Simulation summary

## PtIrLi2 in No. 187
r2SCAN meta-GGA results
density ρ: 12.42 g/cm3

## In9Ni2K in No. 191
GGA-PBEsol results
density ρ: 7.01 g/cm3
DOS at the Fermi level: 0.33 per eV per atom

## CuPt7Zr4Sc4 in No. 123, NM calculation
r2SCAN meta-GGA results
density ρ: 11.37 g/cm3
atomization energy per atom: 6.19 eV/atom
DOS at the Fermi level: 0.905 per eV per atom

## BaDyS2 in Fd-3m
GGA-PBEsol results
density ρ: 6.08 g/cm3
DOS at the Fermi level: 0.35 per eV per atom

## K6Si2O7 in No. 14
r2SCAN meta-GGA results
density ρ: 2.63 g/cm3
atomization energy per atom: 4.66 eV/atom

## In2Na4K in No. 12
r2SCAN meta-GGA results
density ρ: 2.75 g/cm3
E_compound − E_competing phases: 58 meV atom⁻¹
atomization energy per atom: 1.52 eV/atom
DOS at the Fermi level: 0.31 per eV per atom

## antimonyl chloride in No. 12
r2SCAN meta-GGA results
density ρ: 4.18 g/cm3
E_compound − E_competing phases: 9 meV atom⁻¹
atomization energy per atom: 3.51 eV/atom
experimental value: SbOCl (P21/c): density = 4.36 g/cm³ (single crystal, X-ray density from cell, X-ray diffraction)

## AgRbO in No. 139
r2SCAN meta-GGA results
density ρ: 4.76 g/cm3
E_compound − E_competing phases: -71 meV atom⁻¹
atomization energy per atom: 3.01 eV/atom